Task: estimate the DFT (PBE) result for Be2BO2N (P3m1).
Answer: density 3.14 g/cm³, energy above competing phases 102 meV/atom and cohesive energy 6.35 eV/atom

Q: What does DFT (PBE) give for V3HC2O2 (R-3m)?
A: The density is 5.08 g/cm³, the cohesive energy is 6.14 eV/atom and the states at Fermi level is 0.52 per eV per atom.

Task: estimate the r2SCAN+U result for Li5Fe3Si2O10 (P-1).
Answer: density 4.03 g/cm³

Q: What does r2SCAN meta-GGA give for NaBeAs (P-6m2)?
A: The density is 3.11 g/cm³, the energy above competing phases is 24 meV/atom and the cohesive energy is 3.09 eV/atom.
In experiments on NaBeAs (Ni2In type, P63/mmc), the density is 3.16 g/cm³ (directly measured density).

Q: What does r2SCAN+U give for FeO (P3121)?
A: The density is 5.76 g/cm³ and the energy above competing phases is 20 meV/atom.
When FeO (Fm-3m) is measured, the density is 5900 kg/m³ (293 K).

Q: What does r2SCAN+U give for LiFe2Cr3O8 (R3m)?
A: The density is 4.64 g/cm³.

Q: What does r2SCAN meta-GGA give for LiPO3 (Aem2)?
A: The density is 2.40 g/cm³, the energy above competing phases is 18 meV/atom and the cohesive energy is 5.14 eV/atom.
Experiment gives LiPO3 (phase not stated) a density of 2.55 g/cm³ (powder, 293 K).

Task: estimate the r2SCAN meta-GGA result for W5Ge2B (I4/mcm).
Answer: density 15.89 g/cm³, cohesive energy 6.60 eV/atom and states at Fermi level 0.47 per eV per atom